r2SCAN meta-GGA run on tetragonal NaRuO4 [I4_1/a] finished: calculated density = 3.88 g/cc, energy relative to competing phases = 11 meV per atom, cohesion energy = 4.29 eV/atom
r2SCAN+rVV10 run on tetragonal NaCaHO [P4/nmm] finished: calculated density = 2.45 g/cc, energy relative to competing phases = 18 meV per atom, cohesion energy = 3.91 eV/atom
r2SCAN+rVV10 run on triclinic Ag2MgBe3Al2Te8 [P1] finished: calculated density = 5.07 g/cc, cohesion energy = 3.43 eV/atom
r2SCAN meta-GGA run on cubic Sn6SiO8 [F-43m] finished: calculated density = 5.19 g/cc, cohesion energy = 4.80 eV/atom
r2SCAN meta-GGA run on rhombohedral PdPtAg2 [R-3m] finished: calculated density = 13.39 g/cc, energy relative to competing phases = 1 meV per atom, electronic DOS g(EF) = 0.42 per eV per atom
GGA-PBEsol run on rhombohedral RbSc8Cl8 [R-3m] finished: calculated density = 2.72 g/cc, energy relative to competing phases = 0 meV per atom, electronic DOS g(EF) = 1.10 per eV per atom
r2SCAN meta-GGA run on MoCoGa [F-43m] finished: calculated density = 8.58 g/cc, energy relative to competing phases = 86 meV per atom, cohesion energy = 4.48 eV/atom
r2SCAN meta-GGA run on orthorhombic ordered Ta0.75Nb0.25As [Pmm2] finished: calculated density = 11.16 g/cc, energy relative to competing phases = -1 meV per atom, cohesion energy = 5.90 eV/atom, electronic DOS g(EF) = 0.04 per eV per atom
GGA-PBEsol run on cubic Ta3CrC4 [Pm-3m] finished: calculated density = 12.69 g/cc, energy relative to competing phases = 106 meV per atom, electronic DOS g(EF) = 0.29 per eV per atom
r2SCAN+rVV10 run on trigonal Zr6Al6Sn2C9 [P-3m1] finished: calculated density = 5.58 g/cc, energy relative to competing phases = 49 meV per atom, cohesion energy = 6.46 eV/atom, electronic DOS g(EF) = 0.26 per eV per atom
r2SCAN meta-GGA run on Na4Bi3TaO12 [R-3] finished: calculated density = 6.48 g/cc, energy relative to competing phases = 26 meV per atom, cohesion energy = 4.32 eV/atom
r2SCAN+U run on triclinic Cu3VO4 [P-1] finished: calculated density = 5.50 g/cc, energy relative to competing phases = 22 meV per atom